r2SCAN on HSE06 geometries run on diamond-cubic germanium, vacancy, at the measured lattice, charge -2, spin 1, about C3v symmetry, nucleus: Ge with 4 Ge at 2.45 to 2.47 Å, 4.27 Å from the atom with the most spin, mean of 6 alike (remark: the ground state is unsure; probably depends on the cell's size; sensitive to the k-mesh; the isotropic part lacks core polarization) finished: isotropic ⁷³Ge hyperfine constant = -3.88 MHz, ⁷³Ge axial hyperfine parameter b (defined by A∥ = a + 2b) = -1.07 MHz